At the GGA-PBE level, Ag substituting for Cu in Cu (Fm-3m) (1 in 27) (remark: doubtful) shows a density of states within about 0.4 eV of the Fermi level of 0.295 states/eV per atom.
According to HSE03, the (0 0 1) facet of cotunnite-type ThS<sub>2</sub> (12.8 Å thin film) has an ionization potential of 5.51 eV.
At the GGA-PBE level, substitutional C on the N site (next to 5 Hf and 1 Zr) in tetragonal Hf<sub>3</sub>ZrN<sub>4</sub> (I4/mmm, #139) (dopant: C, 25%) shows a density of states within about 0.4 eV of the Fermi level of 0.264 states/eV per atom.
At the GGA-PBEsol level, the (1 0 0) facet of rutile RuO<sub>2</sub> (11.2 Å thin film) shows a density of states within about 0.2 eV of the Fermi level of 0.589 states/eV per atom.
According to GGA-PBEsol, the (10-10) facet of trigonal Zr<sub>2</sub>NbN<sub>3</sub> (P-3m1, #164) (11.0 Å thin film) has a work function of 3.81 eV.
According to r²SCAN, monoclinic In<sub>3</sub>GaAl<sub>2</sub>N<sub>6</sub> (Cm, #8) has a volume of 13.0 Å³ per atom.
According to GGA-PBEsol, AlGa3As2N2 (Fmm2) has a volume of 16.2 Å³ per atom.
At the GGA-PBEsol level, a (110) film of MgTe (about 12 Å thick, with Se for the outermost Te) shows an ionization potential of 4.63 eV.